Ru/o-ZrO₂/Ru stack in short circuit ((111)-oriented Pca2_1 film, (0001)-oriented metal), 6 cation planes thick, hcp Ru strained to fit the film, abrupt single-domain model, polarization counted from cubic fluorite, with 1/2 O added and 1/2 H added for each outermost cation at its top interface, polarized toward the top interface, at the interface that the polarization points toward by r²SCAN+rVV10 (remark: not checked against measurements; the film reconstructed here) => maximum protrusion of film oxygen beyond the film's outermost cations 1.72 Å